Computed values

1. hexagonal Se3 Te1 Zr2 (P-6m2): HSE06+D3(BJ) calculated bandgap 0.00 eV